LAK on r2SCAN geometries predicts that a Ga atom (neighbours O at 1.84, 1.85, 1.89 and 2.03 Å; nearest metal In at 3.02 Å; 1.76 Å from the defect) at an O vacancy (charge +1; the missing O was bonded to 2 Ga and 1 Zn; nearest metals Ga at 1.8 Å, Ga at 1.8 Å, Zn at 2.2 Å, Ga at 3.2 Å and In at 3.4 Å) in low-density amorphous InGaZnO4 (5.24 g/cm³) (remark: a learned potential made the glass; this form is never the stable one in HSE06) has an integrated s spin density within the atom's PAW sphere of 0.027 electrons, a p component of the local spin magnetization in the PAW sphere of 0.036 electrons and a d component of the site-projected spin magnetisation (PAW sphere) of 0.011 electrons.